Calculated properties

| Compound | Symmetry | System | Functional | Remark | Result |
|---|---|---|---|---|---|
| (110)-oriented Mg₃IrAu₂ surface | P4/mmm | thickness t = 4.4 Å | r²SCAN+SOC | - | WF 3.70 eV |
| TiMo₂S₅Se | Cm | - | r²SCAN+D3(BJ) | - | mean interlayer spacing ⟨d⟩ 6.090 Å |
| Mg₂IrSi₂ | P4/mbm | - | DFT (r2SCAN) | - | formation energy -0.50 eV/atom |
| Ca₄Sb₂S | I4̄2d | neutral vacancy on the antimony sublattice (V(Sb)), relative to the pure elements, supercell of 28 atoms | DFT (PBEsol) | - | defect formation enthalpy ΔHf 3.49 eV |
| Cd₃HgSe₃Te | P3m1 | neutral native cadmium interstitial (Cdᵢ), relative to the pure elements, supercell of 32 atoms | hybrid DFT (HSE06) | doubtful: it includes the strain energy of another functional's geometry | defect formation enthalpy ΔHf 0.96 eV |
| MgZn4Se4Te | Imm2 | - | DFT (r2SCAN) | - | orientationally averaged effective hole mass (harmonic average) 0.364 m0 |
| SnSiGe2 | P-4m2 | B substituting for Si (site 2 of 2), 1 in 6 | DFT (PBEsol) | - | substitutional energy 1.04 eV |
| Al₃BAs₄ | Cm | - | GFN1-xTB (tight binding) | - | bulk modulus K 80 GPa |